First-principles data

Task: estimate the LAK result for As4BiLa5 in I4/mmm, no. 139 (remark: doubtful: it includes the strain energy of another functional's geometry).
Answer: formation enthalpy -1.60 eV/atom

Task: estimate the DFT (LDA) result for AuBiSr in P6_3/mmc, no. 194.
Answer: formation enthalpy -0.76 eV/atom

Q: What does DFT-r2SCAN give for CdPb4Te5 in I4/mmm, no. 139?
A: The formation enthalpy is -0.48 eV/atom.

Task: estimate the DFT-PBEsol result for Co3Cu4Hf3 in P3m1, no. 156.
Answer: formation enthalpy 0.32 eV/atom

Q: What does BLYP give for Ag2Al5Ta in I4/mmm, no. 139 (remark: doubtful: it includes the strain energy of another functional's geometry)?
A: The formation enthalpy is -0.12 eV/atom.

Q: What does DFT-HSE06 give for InAl5P5Sb in Cm (remark: doubtful: it includes the strain energy of another functional's geometry)?
A: The formation enthalpy is -0.54 eV/atom.

Task: estimate the DFT-PBEsol result for HfCr4In3 in P4/mmm.
Answer: formation enthalpy 0.37 eV/atom

Q: What does DFT-HSE06 give for Cs3FH2 in P-3m1, no. 164?
A: The formation enthalpy is -1.02 eV/atom.

Q: What does vdW-DF3-opt1 give for Hf3Sn in Cmcm, no. 63 (remark: doubtful: it includes the strain energy of another functional's geometry)?
A: The formation enthalpy is -0.27 eV/atom.

Q: What does DFT-PBEsol give for GaNb4O8 in F-43m, no. 216?
A: The formation enthalpy is -2.27 eV/atom.

Q: What does MS1 give for La2ScSe9Y3 in P3m1, no. 156 (remark: doubtful: it includes the strain energy of another functional's geometry)?
A: The formation enthalpy is -1.88 eV/atom.

Q: What does r2SCAN-L give for CsKMgPb in Ama2, no. 40?
A: The formation enthalpy is -0.19 eV/atom.

Task: estimate the DFT-PBEsol result for Ba4O7SSn2 in C2/m, no. 12.
Answer: formation enthalpy -2.22 eV/atom

Q: What does DFT-PBEsol give for Ag3Nb2Ru in P6_3/mmc, no. 194?
A: The formation enthalpy is 0.48 eV/atom.

Q: What does DFT (LDA) give for Al3As3Ga4Sb4 in R3m, no. 160 (remark: doubtful: it includes the strain energy of another functional's geometry)?
A: The formation enthalpy is -0.21 eV/atom.

Task: estimate the SevenNet-0+D3(BJ) (machine-learned potential) result for BaIPb in R-3m, no. 166.
Answer: formation enthalpy -1.27 eV/atom